Simulation summary

Calculations on a two-dimensional (2D) nanosheet of WSSe (+2% uniaxial strain in its plane, at right angles to a shortest lattice vector) with GFN1-xTB (tight binding) yield a CBM effective mass of 0.43 mₑ. With LAK, we obtain for GeSi3O8 in C2 (+2% biaxial strain in the (001) plane, other dimensions held) a CBM effective mass of 0.54 mₑ. Calculations on Sb2SSeI2 in Pmn2_1 with PBEsol+D3(BJ) (remark: doubtful: the k-points may have missed a band edge, or a crossing of bands) yield a CBM effective mass of 0.30 mₑ. With DFT-PBEsol, we obtain for KMgYN2 in P-4m2 (at 2 GPa) a CBM effective mass of 0.33 mₑ. Calculations on CdSn2GeO4 in Cm with optB88-vdW yield a CBM effective mass of 0.94 mₑ. With SCAN, we obtain for HfZr2SiO8 in Cm (on the lattice of HfZr2TiO8) (remark: doubtful) a CBM effective mass of 2.44 mₑ. With SCAN, we obtain for BiAlO3 in I4/mcm a CBM effective mass of 0.23 mₑ. With DFT-PBEsol, we obtain for YLaAl2O6 in R3 a CBM effective mass of 0.64 mₑ. Calculations on Sn2BiTaO6 in Pmm2 with r2SCAN+rVV10 yield a CBM effective mass of 0.66 mₑ. Calculations on GeC7 in P-43m with DFT-PBE yield a CBM effective mass of 0.43 mₑ. With DFT-PBEsol, we obtain for TaVO5 in Pm (at 1.5 GPa) (remark: doubtful) a CBM effective mass of 1.16 mₑ. With DFT-PBEsol, we obtain for LiRuN in P6_3mc (remark: doubtful) a CBM effective mass of 1.54 mₑ. With PBEsol+D3(BJ), we obtain for In2Ga2SSe3 in P3m1 a CBM effective mass of 0.09 mₑ. In experiments on Si3N4 (amorphous), the electron mass is 0.5 m_e (film, approximate value). With DFT-PBEsol, we obtain for beta-Si3N4 (-0.5% uniaxial strain along [0001]) a CBM effective mass of 0.50 mₑ. With DFT (LDA), we obtain for Mg6S5Se in P3m1 (+1% biaxial strain in the (10-10) plane) a CBM effective mass of 0.22 mₑ. Calculations on InB2AlN4 in P-4m2 with DFT (LDA) yield a CBM effective mass of 0.48 mₑ. With GLLB-SC, we obtain for a two-dimensional (2D) nanosheet of MoO3 (+1.5% biaxial strain in its plane) (remark: doubtful: the result may have an error that comes from the set-up or the analysis) a CBM effective mass of 0.81 mₑ. With GLLB-SC, we obtain for ZrSiC2 in P6_3mc (-0.75% biaxial strain in the (0001) plane) a CBM effective mass of 0.56 mₑ. With DFT-PBEsol, we obtain for Li5NbO5 in C2/m (remark: doubtful) a CBM effective mass of 0.96 mₑ. Calculations on BaSrZr2O6 in R3m (+2.25% biaxial strain in the (0001) plane) with DFT-PBEsol yield a CBM effective mass of 0.54 mₑ. Calculations on Mg5Zn2O7 in Immm with DFT-r2SCAN yield a CBM effective mass of 0.35 mₑ. Calculations on HfSi5N8 in R-3m with DFT-r2SCAN yield a CBM effective mass of 0.47 mₑ. With rev-vdW-DF2, we obtain for Ge4SSe2Te in Pm (+0.5% uniaxial strain along [010]) (remark: doubtful) a CBM effective mass of 0.24 mₑ. With rev-vdW-DF2, we obtain for Sc2Ge2Te5 in P-3m1 a CBM effective mass of 0.49 mₑ.